Computed values

Crystal; Symmetry; System; Method; Result; lab value
trigonal selenium; -; -; PBE+D3(BJ); "a 4.040 angstrom; lattice constant c 5.135 angstrom; theoretical density 5.420 g/cm3; mean nearest-neighbour distance 2.445 angstrom; average distance from Se to its 2 nearest neighbors 2.445 angstrom"; a = 4.364, c = 4.959 Å (trigonal (A8)), density = 4.82 g/cm³ (grey, 293 K)
Mn1 Ni2 P2 Sc1; Pmc2₁, No. 26; (010) surface plane, 13.7 Å thin film; DFT (PBEsol); "DOS near E_F (about ±0.2 eV) 0.691 states/eV per atom; spin polarization ratio near the Fermi energy -11.83 %; highest spin moment of any atom 2.880 Bohr magnetons"; -
PbHgS2; R3m; -; MACE-MPA-0 (machine-learned potential); heat of formation -0.26 eV atom⁻¹; -
iron; I4/mmm, No. 139; neutral monovacancy (V_Fe), supercell size: 32 atoms; DFT (PBE); "DOS near E_F (about ±0.4 eV) 1.294 states/eV per atom; spin polarization ratio near the Fermi energy 0.10 %; total spin moment m_s of the cell 2.582 Bohr magnetons; highest spin moment of any atom 2.051 Bohr magnetons"; -